Ba5Sb9 (Fdd2, orthorhombic) by HSE06 → computed E_gap with SO coupling 0.00 eV